Within r2SCAN meta-GGA, NiPd5In2 in Cmmm is found to have a theoretical density of 10.98 g/cc, a crystal binding energy relative to isolated atoms of 4.16 eV/atom and a DOS at EF of 0.465 per eV per atom.

Mn3ZrS5 in P2/c was studied in r2SCAN+rVV10, where its theoretical density equals 4.03 g/cc, its energy relative to competing phases equals 17 meV atom⁻¹ and its crystal binding energy relative to isolated atoms equals 4.84 eV/atom.

Within r2SCAN meta-GGA, orthorhombic WMo2N in Pmma is found to have a theoretical density of 12.47 g/cc, an energy relative to competing phases of 68 meV atom⁻¹, a crystal binding energy relative to isolated atoms of 6.21 eV/atom and a DOS at EF of 0.57 per eV per atom.

Within r2SCAN+rVV10, monoclinic Zn4As2Se in P2/m is found to have a theoretical density of 5.55 g/cc, an energy relative to competing phases of 57 meV atom⁻¹ and a crystal binding energy relative to isolated atoms of 2.54 eV/atom.

orthorhombic Lu3Fe2Si3 in Cmcm was studied in r2SCAN meta-GGA, where its theoretical density equals 8.59 g/cc, its energy relative to competing phases equals 7 meV atom⁻¹, its crystal binding energy relative to isolated atoms equals 5.19 eV/atom and its DOS at EF equals 0.33 per eV per atom.

triclinic CTeO5 in P-1 was studied in r2SCAN+rVV10, where its theoretical density equals 4.15 g/cc.

tetragonal CuMn2Te2 in P4mm was studied in r2SCAN meta-GGA, where its theoretical density equals 6.39 g/cc, its energy relative to competing phases equals 221 meV atom⁻¹, its crystal binding energy relative to isolated atoms equals 3.24 eV/atom and its DOS at EF equals 0.28 per eV per atom.

Within r2SCAN meta-GGA, Y2Zn2O5 in R-3m is found to have a theoretical density of 5.21 g/cc, an energy relative to competing phases of 294 meV atom⁻¹, a crystal binding energy relative to isolated atoms of 5.40 eV/atom and a DOS at EF of 0.20 per eV per atom.

Within DFT-LDA, MoGa2As4 in P-6m2 is found to have a theoretical density of 6.18 g/cc and a DOS at EF of 0.07 per eV per atom.

LiMoO2 in I41/amd was studied in r2SCAN+U, where its theoretical density equals 5.65 g/cc and its energy relative to competing phases equals -36 meV atom⁻¹.

Within r2SCAN+U, FeSc4Br4F in P42/nnm is found to have a theoretical density of 4.01 g/cc.

Measurements on CuSCN (phase not stated) find a density of 2.85 g/cm³ (288 to 298 K). Within r2SCAN meta-GGA, beta-CuSCN in P6_3mc is found to have a theoretical density of 2.98 g/cc, an energy relative to competing phases of 286 meV atom⁻¹ and a crystal binding energy relative to isolated atoms of 4.68 eV/atom.